formula & space group & method & result \\
\hline
Ni3Pd3Ge2Si & P-62m, No. 189 & r2SCAN meta-GGA & electric field gradient (EFG) V_zz at nickel nuclei -0.76 ×10²¹ V/m²; (V_xx − V_yy)/V_zz at the Ni site 0.05; absolute value of the nuclear quadrupole coupling constant of nickel 2.99 MHz; max. NQR freq. (Ni) 1.50 MHz; electric field gradient (EFG) V_zz at palladium nuclei 2.54 ×10²¹ V/m²; (V_xx − V_yy)/V_zz at the Pd site 0.99 \\
Sc8Zr & Fmm2, No. 42 & r2SCAN meta-GGA & average atomic basin volume of scandium from Bader analysis 21.5 Å³; average atomic basin volume of zirconium from Bader analysis 48.9 Å³ \\